Calculated properties

1. orthorhombic InMgYZn2 [F222, #22]: DFT (r2SCAN) energy of formation -0.35 eV per atom
2. VPd2NiGe2 [P-4m2]: DFT-PBEsol density of states within about 0.2 eV of the Fermi level 0.850 states/eV per atom, spin polarisation near the Fermi level -21.27 %, largest spin moment on one atom 1.405 μB
3. trigonal ordered TaMoS1.5Se2.5 [P3m1, #156], neutral V_Ta (next to 3 S and 3 Se), 36-atom supercell: rVV10 density of states within about 0.4 eV of the Fermi level 0.331 states/eV per atom
4. A15 Nb3Te: DFT-PBEsol density of states within about 0.4 eV of the Fermi level 0.510 states/eV per atom, shear modulus (Hill average) 95.70 GPa, Young's modulus (Hill average) 244.5 GPa, elastic constant C11 329.8 GPa, elastic constant C12 109.5 GPa, elastic constant C44 87.12 GPa
5. monoclinic Hf2NiP (010) surface [P21/m, #11], 3.6 Å thick layer: hybrid DFT (HSE06) density of states within about 0.2 eV of the Fermi level 0.768 states/eV per atom
6. tetragonal NbPt [P4/mmm, #123], neutral H_i, 32-atom supercell: BEEF-vdW density of states within about 0.4 eV of the Fermi level 0.625 states/eV per atom
7. In2GaSb3 [P-4m2]: DFT (r2SCAN) lattice constant a 4.532 Å, lattice constant c 19.31 Å, density 5.565 g/cm³, mean distance to the nearest neighbour 2.759 Å, mean distance from Sb to its 4 nearest neighbours 2.781 Å
8. enargite-type Cu3S4Sb, Zr_Cu (site 2 of 2), substitution level 1/12: DFT (r2SCAN) density of states within about 0.4 eV of the Fermi level 0.392 states/eV per atom